Computed values

Compound & Space group & Case & Theory & Result & experiment \\
\hline
L-antimony(III) oxyfluoride(001) surface & - & Sb termination above O, from the bulk band edges & r²SCAN+rVV10 & electron affinity 1.71 eV & - \\
CeNbO4 & C2/c & (11-1) surface, ending in O over Nb & r²SCAN+U & moment within spheres of topmost atoms (Ce) 0.94 μB & - \\
Bi3TiO7 & C2221 & (001) surface, ending in 2 O over BiTi & r2SCAN & work function 5.23 eV & - \\
hexagonal dinickel silicide(0001) surface & - & NiSi termination above Ni & r2SCAN & work function 4.46 eV & Ni2Si (Pnma): work function = 4.9 eV \\